{"compound": "α-cristobalite SiO2(101) with 4.9 single silanols per nm²", "system": "C atom (in C5H14OSbSeSi; bonded to 2 H, O and C) of the adsorbed product of the step O-Sb(OEt)2* + Se(SiMe3)2 → O-Sb(OEt)(Se(SiMe3))* + SiMe3(OEt) (earlier: Sb(OEt)3 binds at O-H and loses OEt as EtOH), coverage 0.61 per nm²", "method": "r2SCAN ΔSCF on r2SCAN+rVV10 geometries", "remark": "its lab check passed, but had no case like this; the product may have lower forms; less sure, as electrons probably drifted into a level that the hole pulls down", "core-level C 1s binding energy (from the vacuum level of the adsorbate-free surface, calibrated to one measured line) [eV]": 291.92}
{"compound": "single hydrogen atom at an oxygen vacancy site in amorphous In-Al-Zn oxide, cation ratio In:Al:Zn = 3:1:2", "system": "site-averaged", "method": "DD-PBE0 + transition-state theory with r2SCAN prefactors", "remark": "a learned potential made the glass; not checked against measurements; in r2SCAN it would probably ionise first at some sites", "log10 of the lowest-barrier hop's rate per second (charge +1, H moves among the metals, at 100 °C)": -5.1, "log10 of the lowest-barrier hop's rate per second (charge +1, H moves among the metals, at 250 °C)": 0.2, "log10 of the lowest-barrier hop's rate per second (charge +1, H moves among the metals, at 400 °C)": 3.1}
{"compound": "abstraction reaction Pt(CH3)2(CO)2 + OH → Pt(CH2)(CH3)(CO)2 + H2O in the gas phase", "method": "PW6B95-D3(BJ)//ωB97X-D3(BJ)", "remark": "the same calculation in ωB97M-V missed its lab check on activation energies", "activation enthalpy at 298 K (from separated reactants, doublet path) [kJ/mol]": -13.0}
{"compound": "amorphous In2O3 (a-In2O3)", "system": "In atom (with a share of the trapped electrons; neighbours O at 2.09, 2.27, 2.30 and 2.61 Å; nearest metal In at 2.80 Å; 1.85 Å from the defect) at an O vacancy (charge 0; the missing O was bonded to 3 In; nearest metals In at 1.9 Å, In at 2.0 Å, In at 2.3 Å, In at 2.5 Å and In at 3.4 Å)", "method": "r2SCAN ΔSCF", "remark": "not checked against measurements; a learned potential made the glass; it may ionize in a larger cell; includes a lasting rearrangement of the glass", "core-level In 3d binding-energy shift (relative to its element's mean in the defect-free film) [eV]": -0.06}
{"compound": "Ge (germanium)", "system": "Pd_Ge, at the measured lattice, charge -2, atom: Ge with 1 Pd at 2.38 Å and 3 Ge at 2.43 to 2.46 Å, 2.4 Å from the defect", "method": "HSE06 ΔSCF on r2SCAN geometries", "remark": "such values missed their lab check; the ground state's spin is unsure; one k-point can split like atoms by about 0.3 eV", "core-level Ge 2p binding-energy shift (relative to the perfect crystal) [eV]": -1.08}
{"compound": "adsorbate-free monoclinic ZrO2(001) surface", "system": "ordered monolayer of the amine C4H11N (R-NH2 → RNH2*, R = butyl), packing density 2.48 molecules/nm², 2 per supercell", "method": "rev-vdW-DF2", "remark": "not checked against measurements; the surface may rebuild to a lower form; includes a rearrangement of the surface", "reaction energy per molecule (from the uncoated surface and the gas, negative if favourable) [eV]": -1.86, "reaction energy per area (from the uncoated surface and the gas, negative if favourable) [eV/nm²]": -4.6}
{"compound": "shorted MFM stack of RuAl(110)/o-ZrO2(001) (Pca21)/RuAl(110)", "system": "sharp-interface monodomain model, 8 cation planes, RuAl (CsCl prototype) strained to the film's in-plane cell, cubic fluorite reference for P", "method": "LDA on r2SCAN+rVV10 geometries", "remark": "not checked against measurements", "out-of-plane electric field in the film (negative if it opposes the polarization) [MV/cm]": 2.2}
{"compound": "interstitial Co in amorphous AlN", "system": "charge q = +1, EF − E_VBM = Eg/2, mean of the per-cell minimum-energy sites", "method": "PBEsol on r2SCAN geometries", "remark": "not checked against measurements; a learned potential made the glass", "solution energy (against bulk Co) [eV]": 1.74, "solution energy (against a free Co atom) [eV]": -4.08}
{"compound": "Al-doped tetragonal (P42/nmc) HfO2 with Al on 12.5% of cation sites and compensating vacancies on 3.12% of O sites", "system": "0% biaxial strain relative to the polar phase's (001) plane, lowest-energy orientation for this phase, one Hf28Al4O62 SQS cell", "method": "PBEsol", "remark": "the same calculation in r2SCAN+rVV10 missed its lab check; a more distorted form of the stress-free polar phase is lower; the tetragonal cell is distorted, and is tetragonal only on average", "energy relative to the polar Pca21 film [meV per formula unit]": -40.1}
{"compound": "breaking of the Si-O bond of Si(OH)F2-OH by HF and H3PO4 together in aqueous medium", "system": "reactants plus 3 explicit H2O, preformed etchant complex conc. 1 M, associative mechanism", "method": "ωB97M-V/SMD//B3LYP-D4", "remark": "this method missed its lab check", "Gibbs energy of the reactant complex relative to the separated reactants (25 °C) [kJ/mol]": 28.2, "Gibbs energy of the first transition state relative to the separated reactants (Si-F forms, 25 °C) [kJ/mol]": 32.6, "Gibbs energy of the first intermediate relative to the separated reactants (adduct, 25 °C) [kJ/mol]": 4.4, "Gibbs energy of the second transition state relative to the separated reactants (H transfer, 25 °C) [kJ/mol]": 14.6, "Gibbs energy of the second intermediate relative to the separated reactants (adduct, 25 °C) [kJ/mol]": 12.6, "Gibbs energy of the product complex relative to the separated reactants (25 °C) [kJ/mol]": 10.4}
{"compound": "GaP (gallium phosphide)", "space_group": "#216", "system": "P recoil, 4-fold coordinated by Ga, 144 atoms in the cell, 0 K, knock-on direction ≈3° from [111] and 68° from an outward bond vector, Ga atom 4.0 Å ahead and 2.0 Å off that line", "method": "r2SCAN molecular dynamics", "remark": "not checked against measurements", "energy stored in the relaxed damage (after a recoil of 11.9 eV) [eV]": 3.68, "energy stored in the relaxed damage (after a recoil of 13.1 eV) [eV]": 3.68, "energy stored in the relaxed damage (after a recoil of 14.3 eV) [eV]": 7.45}
{"compound": "oxygen vacancy (V_O) in the vicinity of the HfO2/GaAs(110) interface", "system": "0.8 Å into the amorphous HfO2 from interface 1, the upper (110) face of GaAs against HfO2, at a site bonded to 1 Ga + 2 Hf", "method": "r2SCAN", "remark": "one site in one model; the glass itself may hold the carrier; not converged with the cell's size; the same calculation in HSE06 missed its lab check", "transition level above valence band of GaAs (0/-2) [eV]": 0.83}
{"compound": "orthorhombic (Pca2_1) HfO2(111) ferroelectric capacitor with Ru(0001) electrodes at zero bias", "system": "6 cation planes thick, hcp Ru strained to fit the film, abrupt single-domain model, polarization counted from cubic fluorite, with 1/2 O removed and 1/2 F added for each outermost cation at its top interface, polarized away from the top interface, planes counted from the interface that the polarization points away from", "method": "r2SCAN+rVV10", "remark": "not checked against measurements", "mean cation Bader charge in cation plane 1 [e]": 2.55, "mean cation Bader charge in cation plane 2 [e]": 2.65, "mean cation Bader charge in cation plane 3 [e]": 2.66, "mean cation Bader charge in cation plane 4 [e]": 2.66, "mean cation Bader charge in cation plane 5 [e]": 2.66, "mean cation Bader charge in cation plane 6 [e]": 2.51}
{"compound": "H_i near the SiO2/4H-SiC(1-100) interface", "system": "1.8 Å into the 4H-SiC from interface 2, bonded to 1 Si at charge +1, bonded to 1 Si at charge -1", "method": "HSE06", "remark": "one site in one model; includes a wider rearrangement of the stack; involves a charge that breaks a bond of the interface's own; the defect moves or rebonds away from this site; this method missed its lab check", "vertical level above valence band of 4H-SiC (charge 0 to -1) [eV]": 2.72, "relaxation energy after the vertical transition (charge 0 to -1) [eV]": 0.69, "vertical level above valence band of 4H-SiC (charge -1 to 0) [eV]": 1.30, "relaxation energy after the vertical transition (charge -1 to 0) [eV]": 0.73, "mass-weighted displacement ΔQ between the charge states (0/-1) [amu^½ Å]": 1.8}
{"compound": "bare Ru(0001)", "system": "reaction AlHMe2 → AlMe2* + H* (dissociative adsorption), 1.01 nm² cell", "method": "rev-vdW-DF2//r2SCAN+rVV10", "remark": "not checked against measurements; other bonds change too", "reaction energy (from the separated reactants to the product) [eV]": -3.26}
{"compound": "β-Si3N4(0001) with 6.0 NH2/nm² and 6.0 NH/nm²", "system": "band of the symmetric C-H stretch of CH2 bonded to C and Si (mixed with the symmetric C-H stretch of CH3 bonded to O; one mode per cell) at the reacting site after the step N-H* + Si(nPr)(OMe)3 → N-Si(nPr)(OMe)2* + MeOH, lateral cell size 1.5 nm²", "method": "rev-vdW-DF2", "remark": "not checked against measurements; the product may have lower forms", "infrared intensity (per cell, field normal to the surface) [km/mol]": 5.5}